[r2SCAN+rVV10] cadmium hydroxybromide (P6₃mc, no. 186): atomic volume = 16.0 Å³/atom